{"formula": "Si2Cl6(ads) → SiCl2SiCl3(ads) + Cl(ads) on MoSi2(112) (tetragonal, Si termination, Mo precoverage 19.4 nm⁻²)", "case": "1.24 nm² cell", "xc": "RPBE//rev-vdW-DF2", "remark": "no saddle, as the path falls straight to the products; a reactant or product has no intact minimum; further bonds break past the saddle", "top of the proposed energy profile, with the gas-phase reactant as the zero of energy [eV]": -0.53}